With PBEsol on HSE06 bands + spin-orbit coupling, we obtain for mobile holes (h⁺) in wurtzite BP a drift mobility μ$_a$ along a at T = 300 K of 2200 cm² V⁻¹ s⁻¹ and a drift mobility along the c axis at 300 K of 1700 cm² V⁻¹ s⁻¹.
With PBEsol on HSE06 bands + spin-orbit coupling, we obtain for mobile holes (h⁺) in GaAs a carrier drift mobility (300 K) of 470 cm² V⁻¹ s⁻¹, a weighted mobility μ$_w$ at 300 K of 230 cm² V⁻¹ s⁻¹, a diffusivity D (T = 300 K) of 12 cm²/s, a momentum relaxation time at 300 K of 110 fs, an acoustic-phonon resistivity share ρ$_{ac}$/ρ to the nearest 5% of 25 and a m*$_{cond}$(300 K) of 0.39 m0.
With PBEsol on HSE06 bands + spin-orbit coupling, we obtain for mobile holes (h⁺) in beta-SiC (remark: The mobility isn't shown to be converged with the carriers' mesh of wavevectors) a carrier drift mobility (300 K) of 170 cm² V⁻¹ s⁻¹, a weighted mobility μ$_w$ at 300 K of 810 cm² V⁻¹ s⁻¹, a diffusivity D (T = 300 K) of 4.4 cm²/s, a momentum relaxation time at 300 K of 72 fs, a m*$_{cond}$(300 K) of 0.74 m0 and a total density-of-states effective mass at 300 K of 2.8 m0.
With PBEsol on HSE06 bands, we obtain for electron carriers in Si (remark: The power factor isn't converged with the carriers' mesh of wavevectors) a carrier drift mobility (300 K) of 1700 cm² V⁻¹ s⁻¹, a weighted mobility μ$_w$ at 300 K of 1900 cm² V⁻¹ s⁻¹, a diffusivity D (T = 300 K) of 44 cm²/s, a momentum relaxation time at 300 K of 270 fs, an acoustic-phonon resistivity share ρ$_{ac}$/ρ to the nearest 5% of 60 and a m*$_{cond}$(300 K) of 0.28 m0.
With PBEsol on HSE06 bands, we obtain for mobile holes (h⁺) in ZnGeO$_3$ ilmenite (remark: The mobility isn't shown to be converged with the carriers' mesh of wavevectors; At their thermal speed the carriers would travel less than 0.5 nm between collisions, so transport in bands, which the calculation assumes, doesn't hold) a carrier drift mobility (300 K) of 3.6 cm² V⁻¹ s⁻¹, a weighted mobility μ$_w$ at 300 K of 130 cm² V⁻¹ s⁻¹, a diffusivity D (T = 300 K) of 0.093 cm²/s, a momentum relaxation time at 300 K of 6.1 fs, a m*$_{cond}$(300 K) of 3.0 m0 and a total density-of-states effective mass at 300 K of 11 m0.
With PBEsol on HSE06 bands + spin-orbit coupling, we obtain for electron carriers in hexagonal ZnTe in #186 a carrier drift mobility (300 K) of 1400 cm² V⁻¹ s⁻¹, a weighted mobility μ$_w$ at 300 K of 57 cm² V⁻¹ s⁻¹, a diffusivity D (T = 300 K) of 36 cm²/s, a momentum relaxation time at 300 K of 98 fs, an acoustic-phonon resistivity share ρ$_{ac}$/ρ to the nearest 5% of 5 and a m*$_{cond}$(300 K) of 0.13 m0.
Calculations on mobile holes (h⁺) in Sn$_3$GeO$_8$ in #71 with PBEsol on HSE06 bands yield a carrier drift mobility (300 K) of 21 cm² V⁻¹ s⁻¹, a weighted mobility μ$_w$ at 300 K of 37 cm² V⁻¹ s⁻¹, a diffusivity D (T = 300 K) of 0.54 cm²/s, a momentum relaxation time at 300 K of 18 fs, an acoustic-phonon resistivity share ρ$_{ac}$/ρ to the nearest 5% of 5 and a m*$_{cond}$(300 K) of 1.5 m0.
With PBEsol on HSE06 bands, we obtain for electron carriers in wurtzite CdS in #186 a carrier drift mobility (300 K) of 420 cm² V⁻¹ s⁻¹, a weighted mobility μ$_w$ at 300 K of 30 cm² V⁻¹ s⁻¹, a diffusivity D (T = 300 K) of 11 cm²/s, a momentum relaxation time at 300 K of 44 fs, an acoustic-phonon resistivity share ρ$_{ac}$/ρ to the nearest 5% of 5 and a m*$_{cond}$(300 K) of 0.18 m0.
Calculations on holes in orthorhombic MgSiN2 in Pna21 with PBEsol on HSE06 bands yield a carrier drift mobility (300 K) of 24 cm² V⁻¹ s⁻¹, a weighted mobility μ$_w$ at 300 K of 120 cm² V⁻¹ s⁻¹, a diffusivity D (T = 300 K) of 0.62 cm²/s, a momentum relaxation time at 300 K of 23 fs, an acoustic-phonon resistivity share ρ$_{ac}$/ρ to the nearest 5% of 25 and a m*$_{cond}$(300 K) of 1.7 m0.
Calculations on electrons in wurtzite ZnSe in P63mc with PBEsol on HSE06 bands yield a drift mobility μ$_a$ along a at T = 300 K of 740 cm² V⁻¹ s⁻¹ and a drift mobility along the c axis at 300 K of 840 cm² V⁻¹ s⁻¹.
Calculations on electron carriers in o-HfO$_2$ in #29 with PBEsol on HSE06 bands + spin-orbit coupling yield a carrier drift mobility (300 K) of 8.7 cm² V⁻¹ s⁻¹, a weighted mobility μ$_w$ at 300 K of 77 cm² V⁻¹ s⁻¹, a diffusivity D (T = 300 K) of 0.22 cm²/s, a momentum relaxation time at 300 K of 10 fs, an acoustic-phonon resistivity share ρ$_{ac}$/ρ to the nearest 5% of 10 and a m*$_{cond}$(300 K) of 2.1 m0.
With PBEsol on HSE06 bands + spin-orbit coupling, we obtain for holes in zinc-blende AlP in F-43m (remark: The power factor isn't converged with the carriers' mesh of wavevectors) a carrier drift mobility (300 K) of 110 cm² V⁻¹ s⁻¹, a weighted mobility μ$_w$ at 300 K of 210 cm² V⁻¹ s⁻¹, a diffusivity D (T = 300 K) of 2.8 cm²/s, a momentum relaxation time at 300 K of 42 fs, an acoustic-phonon resistivity share ρ$_{ac}$/ρ to the nearest 5% of 35 and a m*$_{cond}$(300 K) of 0.69 m0.
With PBEsol on HSE06 bands + spin-orbit coupling, we obtain for mobile holes (h⁺) in WZ InP a drift mobility μ$_a$ along a at T = 300 K of 190 cm² V⁻¹ s⁻¹ and a drift mobility along the c axis at 300 K of 120 cm² V⁻¹ s⁻¹.
Calculations on mobile holes (h⁺) in chalcopyrite AlAgTe$_2$ with PBEsol on HSE06 bands + spin-orbit coupling yield a carrier drift mobility (300 K) of 240 cm² V⁻¹ s⁻¹, a weighted mobility μ$_w$ at 300 K of 87 cm² V⁻¹ s⁻¹, a diffusivity D (T = 300 K) of 6.2 cm²/s, a momentum relaxation time at 300 K of 69 fs, an acoustic-phonon resistivity share ρ$_{ac}$/ρ to the nearest 5% of 5 and a m*$_{cond}$(300 K) of 0.52 m0.
With PBEsol on HSE06 bands, we obtain for electrons in beta-InSe in P63/mmc a carrier drift mobility (300 K) of 1100 cm² V⁻¹ s⁻¹, a weighted mobility μ$_w$ at 300 K of 49 cm² V⁻¹ s⁻¹, a diffusivity D (T = 300 K) of 28 cm²/s, a momentum relaxation time at 300 K of 83 fs, an acoustic-phonon resistivity share ρ$_{ac}$/ρ to the nearest 5% of 5 and a m*$_{cond}$(300 K) of 0.14 m0.
With PBEsol on HSE06 bands + spin-orbit coupling, we obtain for mobile holes (h⁺) in chalcopyrite CuBS$_2$ (remark: The power factor isn't converged with the carriers' mesh of wavevectors) a carrier drift mobility (300 K) of 370 cm² V⁻¹ s⁻¹, a weighted mobility μ$_w$ at 300 K of 260 cm² V⁻¹ s⁻¹, a diffusivity D (T = 300 K) of 9.6 cm²/s, a momentum relaxation time at 300 K of 180 fs, an acoustic-phonon resistivity share ρ$_{ac}$/ρ to the nearest 5% of 10 and a m*$_{cond}$(300 K) of 0.84 m0.